[LAK on r2SCAN geometries] amorphous form of InGaZnO4, O atom (bonded to 3 In and 1 Zn; 3.77 Å from the defect) at an O vacancy holding one H (charge -1; as H on metal; the missing O was bonded to 2 In and 2 Zn; nearest metals In at 2.0 Å, Zn at 2.0 Å, In at 2.5 Å, Zn at 2.8 Å and Ga at 3.6 Å) (remark: such values missed their lab check; a learned potential made the glass; it may ionize in a larger cell; metals trap two of the electrons, and in HSE06 such forms are almost never as stable as charge +1; the sign means little, as η is near 1): ¹⁷O C_Q = -2.23 MHz